Calculated properties

LaIn3 in Pm-3m by DFT-PBE => average volume per atom 27.6 Å3/atom